DFT results

Y<sub>2</sub>CdMgAs<sub>2</sub>O<sub>2</sub> (space group P-4m2) by r2SCAN+D3(BJ)-ATM => mean electron mass 1.25 m_e
YWO4 (space group C2/c), (010) surface, 10.9 Å film by DFT (PBEsol) => work function 3.55 eV